DFT results

crystal	symmetry	case	functional	remark	result
KHgZnF6	F-43m	-	r2SCAN	-	compression modulus 79 GPa
MgGe4S2	P-3m1	-	AMSET (on HSE06's bands)	-	electron mobility (μe) in the PD 1224.5 cm²/(V s); mobility μp of holes in the photodiode material 678.9 cm²/(V s)
CaPb4Se5	I4/m	temperature: 600, bands: hse06, carriers: holes, doping: 19	AMSET without the carriers' screening of phonons (r²SCAN's bands fitted to HSE06's, with spin-orbit coupling)	-	AMSET-calculated hole mobility μh at 600 K 27 cm²/(V s); hole drift mobility along the second-best axis at T = 600 K from AMSET 23 cm²/(V s); ratio of POP to total scattering rate for holes in the pristine crystal at T = 600 K 97 %; polar optical phonon scattering rate of holes in the pure crystal at 600 K 191.9 per ps; AMSET carrier mobility at a p-type doping level of 10¹⁹ cm⁻³ and T = 600 K 27 cm²/(V s); p-type conductivity at p = 10¹⁹ cm⁻³ and 600 K (AMSET) 43 S/cm
Sr3HfV2O9	P-3m1	double counting: following, bands: r2scan, kelvin: 600	r²SCAN+DMFT at 600 K	with mostly assumed scattering	paramagnetic DMFT electronic thermal conductivity at 600 K 3.2 W/m·K